DFT results

NbWSi₂C₄ [P3m1], N at the C position (next to 1 Si and 3 W), 1/16 substitution / DFT-r2SCAN / energy of substitution: -1.56 eV
Ge2Te2S [Cmc21] / MACE-MPA-0 (machine-learned potential) / volume: 26.5 Å³ per atom
MgRh₂Al [Fm-3m], neutral interstitial C, relative to the pure elements, supercell of 32 atoms / DFT-PBEsol / defect formation enthalpy ΔH_f: 2.72 eV
CsKSiH₆(110) [F-43m], t_film = 8.6 Å / PBEsol+D3(BJ) (remark: doubtful: it includes the strain energy of another functional's geometry) / surface energy: 0.35 J m⁻²
Al4Ga2AsP5 [P1] / MS2 / formation energy: -0.62 eV/atom
BaIrGe(100) [P4/nmm], t_film = 4.2 Å / r2SCAN+SOC (remark: doubtful: it includes the strain energy of another functional's geometry) / surface energy: 0.84 J m⁻²
ScPd₇As₂(100) [I4/mmm], t_film = 6.0 Å / PET-OMat-S (machine-learned potential) / surface energy: 1.18 J m⁻²
MnGaSn, (001)-cut slab, ca. 12 Å thick, outermost tin exchanged for germanium / HISS / density of electronic states g(E) within roughly 0.2 eV on either side of the Fermi level: 0.235 states/eV per atom / spin polarization near E_F: -4.92 % / largest atomic spin magnetic moment: 3.997 μ_B
YGaF₆(001) [Fm-3m], t_film = 12.2 Å / BLYP (remark: doubtful: it includes the strain energy of another functional's geometry) / surface energy: 0.68 J m⁻²
BSe [P-3m1], 2D slab, layer count 3 / DFT (LDA) / ionization energy: 5.05 eV
Cd₅Se₄Te [I-4] / DFT-r2SCAN / electron effective mass: 0.09 m₀
Ti₄TaV₃N₄ [I4mm] / SevenNet-0 (machine-learned potential) / volume: 11.6 Å³ per atom
HfPtPd₂Te₈ [P3m1], neutral Te self-interstitial, relative to the pure elements, supercell of 36 atoms / DFT-PBEsol / defect formation enthalpy ΔH_f: 1.61 eV
Cu₃V₂O₈ [P2₁/c] / HISS (remark: not the ground state) / computed gap between the highest occupied and lowest unoccupied levels: 3.435 eV / largest atomic spin magnetic moment: 0.794 μ_B
MgYCu [C2/m], Ag at the Mg position, 1/12 substitution / DFT-HSE06 / energy of substitution: -0.16 eV
Pt₄S₃Se₄Te [Cm], neutral Se monovacancy (site 1 of 4), relative to the pure elements, supercell of 24 atoms / DFT-HSE06 (remark: doubtful: it includes the strain energy of another functional's geometry) / defect formation enthalpy ΔH_f: 1.28 eV
Ba₈Mg₄AsO₁₁ [C2] / DFT-HSE06 / computed gap between the highest occupied and lowest unoccupied levels: 0.000 eV
BaMgN4 [C2] / DFT-r2SCAN / calculated density: 3.935 g cm⁻³ / average distance from each atom to its closest neighbor: 1.619 angstrom / mean interatomic distance between magnesium and its 10 nearest neighbouring atoms: 2.658 angstrom
RbK₅AsBi [P-6m2] / DFT-r2SCAN / K₆AsBi–Rb₆AsBi mixing energy (P-6m2 endmembers as reference): 19.31 meV per atom
SnAs(10-10) [P6₃/mmc], t_film = 10.3 Å / PBEsol+D3(BJ) (remark: doubtful) / density of electronic states g(E) within roughly 0.2 eV on either side of the Fermi level: 0.453 states/eV per atom
Ir₃Rh₂ [I4/mmm], Cu at the Rh position, 1/10 substitution / DFT-PBEsol / energy of substitution: 0.54 eV
VSi₂O₆(001) [C2/c], t_film = 7.5 Å / DFT-HSE06 (remark: doubtful: the run may have ended in a false, metastable or unconverged electronic or spin state) / computed E_gap: 0.00 eV
Y3Pd2Ga [P4/mmm], Ti substituting for Y (8-fold site), 1 in 12 / DFT-r2SCAN / energy of substitution: 1.35 eV
Y₂IrNi(010) [Amm2], t_film = 5.8 Å / r2SCAN+rVV10 / surface energy: 1.79 J m⁻²
Sr₂IrAuIn₄(010) [Amm2], t_film = 11.2 Å / DFT-HSE06 (remark: doubtful: it includes the strain energy of another functional's geometry) / surface energy: 0.93 J m⁻²
Fe4Co3Ni [Pmmm], neutral Fe vacancy (next to 6 Co and 2 Ni), 32-atom cell, from the pure elements / N12 (remark: doubtful: it includes the strain energy of another functional's geometry) / defect formation enthalpy ΔH_f: 1.83 eV
P₂S₃ [Pmn2₁], 2D slab, layer count 2 / rVV10 / energy of cleavage: 0.27 J m⁻²
ScZr₂Zn₅(100) [I4/mmm], t_film = 4.4 Å / DFT-HSE06 / density of electronic states g(E) within roughly 0.2 eV on either side of the Fermi level: 0.699 states/eV per atom
Ti₂Ag [I4/mmm], Pd at the Ag position, 1/9 substitution / DFT-HSE06 / density of electronic states g(E) within roughly 0.4 eV on either side of the Fermi level: 0.412 states/eV per atom
HfTiInN [P-3m1] / PET-MAD-S 1.6 (machine-learned potential) / B_0: 125 GPa
GeBrAt [P3m1], Te at the At position, 1/9 substitution / optPBE-vdW / computed maximum bandgap in the neighbourhood of the Fermi energy: 1.637 eV / computed gap between the highest occupied and lowest unoccupied levels: 0.000 eV
Sr2Sc2O5 [C2/m], (010) surface, 4.1 Å film / HISS / computed minimum direct band gap: 4.640 eV